Calculated properties

Crystal & System & Theory & Remark & d_avg of the bonds involved in the stretching mode [Å] \\
\hline
low-cristobalite SiO2(101) (single-silanol coverage: 4.9 nm⁻²) & band of the O-H stretch of weakly hydrogen-bonded OH bonded to Si (3 modes per cell) at the reacting site after the step O-SiMe3* + WF6 → O-WF5* + SiMe3F (earlier: SiMe3(NMe2) binds at O-H and loses NMe2 as HNMe2), in-plane cell area of 1.6 nm² & DFT-PBEsol & the product may have lower forms & 0.980 \\